Calculated properties

According to HSE06-D3(BJ)//r2SCAN+rVV10 with a CCSD(T) cluster correction, the etch step (*O)SiF3 + HCl(g) + H2O(g) → *OH + H2O(g) + SiClF3(g) (HCl breaking the last Si-O back bond, with H2O as the proton's relay; once the site has reacted with 2 HF) on OH-terminated SiO2(101) (α-cristobalite, single silanols, 4.9 OH nm⁻²) (1.63 nm² surface cell) (remark: r2SCAN+rVV10 missed its lab check on barriers; a higher saddle may lie on the way; the saddle covers only a later part of the step; the saddle covers only part of the step; the saddle may be that of another motion) has a reverse barrier from the adsorbed products of 0.48 eV.

At the rev-vdW-DF2//r2SCAN+rVV10 level, the ligand transfer F* + SiF3Cl → Cl* + SiF4, which hands Cl to a top Zn atom (originally bonded to 4 F and 1 O) on fluorinated wurtzite ZnO(10-10) with 11.9 F/nm² (1.34 nm² surface cell) (remark: r2SCAN+rVV10 missed its lab check on barriers; a higher saddle may lie on the way; other bonds change too; the saddle covers only a later part of the step; the saddle covers only part of the step; the saddle may be that of another motion; the surface is metastable, as it has a lower form) shows a reverse reaction barrier with an intermediate as the initial state of 0.95 eV.

At the HSE06-D3(BJ)//r2SCAN+rVV10 with a ωB97M-V cluster correction level, the etch step (*N)2(*NH)SiCl + HF(g) + HF(g) → (*N)(*NH)SiClF + *NH + HF(g) (HF breaking the Si-N back bond (to *N), with a second HF as the proton's relay) on Cl/NH-terminated β-Si3N4(0001) (6.0 Cl/nm², 6.0 NH/nm²) (1.50 nm² surface cell) (remark: r2SCAN+rVV10 missed its lab check on barriers; a higher saddle may lie on the way; the saddle covers only a later part of the step; the saddle covers only part of the step) shows a reverse barrier from the adsorbed products of 1.46 eV.

According to RPBE//r2SCAN+rVV10, the etch step F(g) → F (on the site's own Si), with none of the surface's bonds parted (the first reaction of F• near the Si-Si back bond of (*Si)3SiCl) on (111) surface of silicon with one Cl atop every top-layer Si atom (1.15 nm² surface cell) (remark: r2SCAN+rVV10 missed its lab check on barriers; another bond may react more easily; its electronic state is in doubt; semilocal DFT tends to lower or remove radicals' barriers; the etchant has already bound at the start; the saddle covers only part of the step; the saddle may be that of another motion) has a reverse barrier of 0.28 eV.